Computed values

- amorphous InGaZnO4, In atom (bonded to 6 O at 2.07 to 2.34 Å), defect-free, quenched sample 2: r2SCAN with semicore states (remark: such values missed their lab check, which had only other elements; a learned potential made the glass) ¹¹⁵In C_Q 216 MHz
- (0001) face of ruthenium with 25% of its hcp hollows filled by oxygen in a 2×2 superstructure, Ru atom (in C9H9O3Ru; bonded to 7 C) of the adsorbed product of the step Ru(dmbd)(CO)3 → C9H9O3Ru* + H* (Ru(dmbd)(CO)3 dissociates at a C-H bond of one of the diene's methyls; dmbd = 2,3-dimethylbutadiene), adsorbed at an areal density of 0.99/nm²: r2SCAN ΔSCF on r2SCAN+rVV10 geometries (remark: not checked against measurements; the product may have lower forms; less sure for a transition metal in a compound) core-level Ru 3d5/2 binding-energy shift (relative to Ru bonded to 7 C in gaseous Ru(dmbd)(CO)3, after adding the adsorbate-free surface's work function) -1.31 eV, initial-state part of the Ru 3d5/2 shift (relative to Ru bonded to 7 C in gaseous Ru(dmbd)(CO)3, after adding the adsorbate-free surface's work function) 1.16 eV, final-state (screening) part of the Ru 3d5/2 shift (relative to Ru bonded to 7 C in gaseous Ru(dmbd)(CO)3, after adding the adsorbate-free surface's work function) -2.47 eV
- SiMe3F adsorbed on α-cristobalite SiO2(101) with 4.9 single silanols per nm², molecularly adsorbed at 0.61 per nm²: r2SCAN+rVV10 E_def,surf 0.10 eV, adsorbate deformation energy 0.03 eV, interaction energy between the distorted adsorbate and distorted surface -0.71 eV, nonlocal dispersion contribution to the adsorption energy -0.23 eV
- silicon (Fd-3m, #227), uniaxial deformation normal to the (110) planes, Poisson effect suppressed: r2SCAN bond length d of the most stretched Si–Si pair at a tensile strain of 33% 2.871 Å